Computed values

Task: estimate the DFT-r2SCAN result for titanium tantalum beryllium boride (TiTa5Be2B) in #42.
Answer: D_calc 12.78 g/cm3, ΔE vs. competing phases 43 meV/atom, cohesion energy 6.78 eV/atom and electronic DOS g(EF) 0.51 per eV per atom

Q: What does DFT-r2SCAN give for tantalum nickel germanide (Ta5Ni2Ge3) in #12?
A: The D_calc is 13.32 g/cm3, the ΔE vs. competing phases is 90 meV/atom, the cohesion energy is 6.40 eV/atom and the electronic DOS g(EF) is 0.56 per eV per atom.

Q: What does DFT-r2SCAN give for Mg2AlSbO6 in #146?
A: The D_calc is 4.77 g/cm3, the ΔE vs. competing phases is 0 meV/atom and the cohesion energy is 5.28 eV/atom.

Q: What does r2SCAN+U give for iron tungsten chloride (FeWCl5) in #12?
A: The D_calc is 3.98 g/cm3 and the ΔE vs. competing phases is 12 meV/atom.